First-principles data

formula	symmetry	method	density [g/cm³]	decomposition energy (negative if stable) [meV atom⁻¹]	cohesive energy [eV atom⁻¹]
Ba₂AgCoN₂	Pmmm, no. 47	r2SCAN meta-GGA	6.31	143	3.92